First-principles data

Q: What does HSE06 give for SnGe4CSi14 (space group P1) (remark: doubtful: it includes the strain energy of another functional's geometry)?
A: The ΔH_mix relative to Ge2CSi7 (P1) and SnGe2Si7 (P1) is 3.437 meV/atom.